Calculated properties

Calculations on a 2D sheet of MoSSe (Pnnm) (number of layers: 2) with LDA yield a calculated E_g^dir of 1.548 eV. Calculations on Bi incorporated on the Ru sublattice (Bi_{Ru}) in ordered Ba0.5Sr0.5RuO3 (I-42m) (1-in-6 replacement) with optB88-vdW yield a DOS within ~0.4 eV of E_F of 0.539 states/eV per atom, a spin polarization near the Fermi level of -7.04 %, a net magnetic moment of the simulation cell (spin only) of 8.227 Bohr magnetons and a max. atomic spin moment m_s of 1.205 Bohr magnetons.